Calculated properties

| compound | symmetry | theory | result |
|---|---|---|---|
| trigonal Al<sub>3</sub>AsSb<sub>2</sub> | P3m1, #156 | DFT-PBE | volume 28.0 Å³/atom |
| monoclinic TaBiBa<sub>2</sub>O<sub>6</sub> | - | MACE-MPA-0+D3(BJ) (machine-learned potential) | ΔE<sub>f</sub> -2.77 eV per atom |